With r2SCAN+rVV10, we obtain for tetragonal Li₂SiAs₂ [I4̄2d] an enthalpy of formation of -0.50 eV/atom.